DFT results

## 4H-SiC (space group P63mc), Si on C's site next to Ti on Si's site, in its lowest form at each charge
r²SCAN results
remark: not checked against measurements
relaxation volume in charge state +1 with the Fermi level at the valence band maximum: 18.3 Å3
defect relaxation volume in charge state +1 at E_F = E_CBM: 18.7 Å3
dΔE_f/dε for (001) in-plane biaxial strain (positive in tension), q = +1, ε_F = 0 at the VBM: -721 meV/%
strain derivative of the defect formation energy under uniaxial tension along [100], charge state +1, Fermi level at the VBM: -288 meV/%

## θ-Al2O3 (space group C2/m), Si on Al's site next to Si on Al's site, in its lowest form at each charge
r²SCAN results
remark: not checked against measurements
Ω_rel at q = 0: -1.6 Å3
rate of change of formation energy with (001) in-plane biaxial tensile strain at charge 0: 81 meV/%
slope of defect formation energy vs. axial tensile strain, uniaxial stress in the [100] direction, q = 0: -78 meV/%

## monoclinic HfO2 (space group P21/c), La on Hf's site next to interstitial Cu, in its lowest form at each charge
HSE06 results
remark: not checked against measurements
relaxation volume in charge state +1 with the Fermi level at the valence band maximum: 20.4 Å3
defect relaxation volume in charge state +1 at E_F = E_CBM: 20.5 Å3

## quartz (SiO2) (space group P3221), N-Ge pair (N_O–Ge_Si), lowest-energy structure taken separately for each charge
HSE06 results
remark: not checked against measurements
Ω_rel at q = 0: 4.2 Å3